Simulation summary

Fe4Pd15Te in No. 123 / r2SCAN meta-GGA / μ_0M_s 0.71 T / electron spin polarisation at ε_F -57 %
Y2PdCu3 in No. 25 / r2SCAN meta-GGA / ΔH_f -0.41 eV atom⁻¹